Calculated properties

TaVIr$_2$O$_8$ (space group Immm), (001)-plane biaxial strain: +1%, cell clamped out of plane by PET-OMat-S (machine-learned potential) -> frequency of the lowest Γ-point optical mode (negative values denote imaginary frequencies) 108.7 cm⁻¹
NiV$_2$O$_6$ (nickel metavanadate) (space group C2/m) by LC-ωPBE -> highest spin moment of any atom 1.702 μ_B